Calculated properties

| formula | theory | remark | standard deviation over sites of the transition level above valence band (0/-2) [eV] |
|---|---|---|---|
| O interstitial in 1:3:6 (In:Ga:Zn) amorphous In-Ga-Zn oxide | HISS | a learned potential made the glass; not checked against measurements, and a related check on crystals missed | 0.18 |